| compound | symmetry | theory | result |
|---|---|---|---|
| HfPt<sub>5</sub>Al intermetallic | P4/mmm, #123 | DFT (r2SCAN) | density 17.41 g/cm³; energy above competing phases 14 meV/atom; cohesive energy 6.51 eV/atom; states at Fermi level 0.28 per eV per atom |
| Nb<sub>2</sub>CoSi<sub>2</sub> (niobium cobalt silicide) | Immm, #71 | DFT (r2SCAN) | density 7.12 g/cm³; energy above competing phases -1 meV/atom; cohesive energy 6.07 eV/atom; states at Fermi level 0.56 per eV per atom |
| Gd4Mn3O12 | P-1 | DFT (r2SCAN) | density 7.54 g/cm³; cohesive energy 6.08 eV/atom |
| Ti<sub>3</sub>Co<sub>2</sub>Au<sub>2</sub> intermetallic | I4/mmm, #139 | DFT (r2SCAN) | density 10.34 g/cm³; energy above competing phases 62 meV/atom; cohesive energy 4.72 eV/atom; states at Fermi level 0.43 per eV per atom |